Cu3Ni6SbSn2 (P-3m1, No. 164), (10-10) slab, film thickness 7.2 Å by r2SCAN meta-GGA => avg. NN distance rNN 2.470 Å, film thickness (nucleus to nucleus) 5.734 Å, shortest interatomic distance d_min 2.403 Å